r2SCAN+rVV10 predicts that Mg3SSeTe (P3m1) has a calculated min. direct gap of 1.926 eV. GGA-PBEsol gives LiAu6Cd (P4/mmm) (+4.5% [110]/[001] shear strain) an average distance from each atom to its closest neighbor of 2.797 Å, a d_min(Li–first shell) of 2.772 Å and a longest Li bond length in the first coordination shell of 2.870 Å. GGA-PBE predicts that ordered Ta0.5Nb0.5N (P-6m2) has a formation enthalpy of -1.10 eV per atom. GGA-PBE gives ordered In0.5Ga0.5Sb (P3m1) (uniaxially strained by -1.5% along [1-100]) a lattice parameter a of 4.488 Å, a lattice parameter c of 7.494 Å, a calculated density of 5.384 g/cm³, an average distance from each atom to its closest neighbor of 2.736 Å, a d_min(In–first shell) of 2.811 Å and a longest In bond length in the first coordination shell of 2.871 Å.